the reaction cyclo[C(CH2CH3)(SiCl3)CHCHCHCH]* → cyclo[C(CH2CH3)(SiCl2)CHCHCHCH]* + Cl* on Ru/Si-terminated CsCl-type RuSi(110)
functional: harmonic transition-state theory on r2SCAN+rVV10//rev-vdW-DF2
remark: the same calculation in rev-vdW-DF2 missed its lab check on barriers
200 °C forward rate constant, log10(k/s⁻¹): 4.9
300 °C forward rate constant, log10(k/s⁻¹): 6.1
400 °C forward rate constant, log10(k/s⁻¹): 6.9
300 °C reverse rate constant per site at unit coverages, log10(k/s⁻¹): -3.8
log10 of the reaction probability per incident gas molecule at 300 °C: -4.2